{"compound": "(100)-oriented Sc2CuGa2 surface", "space_group": "P4/mbm", "system": "6.4-Å-thick slab", "method": "HSE06 hybrid DFT", "DOS near EF (about ±0.2 eV) [states/eV per atom]": 0.666}
{"compound": "LaBrI2", "system": "S incorporated on the Br sublattice in a sheet, 1 out of 8", "method": "HISS", "calculated E_gap (HOMO-LUMO) [eV]": 2.006, "total spin moment per cell [μ_B]": 1, "highest spin magnetic moment among all atomic sites [μ_B]": 0.741}
{"compound": "(10-10)-oriented Sc2Ir3Ga surface", "space_group": "P-3m1", "system": "11.5-Å-thick slab", "method": "OFR2", "calculated VBM–CBM gap [eV]": 0.00}
{"compound": "ordered ZnS0.625Se0.375", "space_group": "Pmm2", "system": "As incorporated on the Se sublattice (site 2 of 2), 1 out of 6", "method": "GGA-PBEsol", "substitution energy E_sub [eV]": 1.96}